First-principles data

tetragonal La3AgN3 (lanthanum silver nitride) (space group P4/mmm); r2SCAN; formation energy from the elements: -1.2 eV per atom
orthorhombic Mg2Zn2STe3 (space group Pmm2); PBEsol0+SOC; lowest optical phonon frequency at Γ (imaginary shown as negative): 47.39 cm^-1
half-Heusler TiPdGe; SevenNet-0+D3(BJ) (machine-learned potential); formation energy from the elements: -0.7 eV per atom
trigonal VMoAs2 (vanadium molybdenum arsenide) (space group P-3m1); r2SCAN; density of electronic states g(E) within roughly 0.2 eV on either side of the Fermi level: 0.571 states/eV per atom; Fermi-surface average of vF: 3.284 10⁵ m/s; direction-averaged Drude plasma frequency: 3.608 eV; intraband plasma energy for polarisation parallel to the basal plane: 3.408 eV; unscreened plasma frequency along c: 3.978 eV; directionally averaged resistivity–mean free path product: 14.21 10⁻¹⁶ Ω m²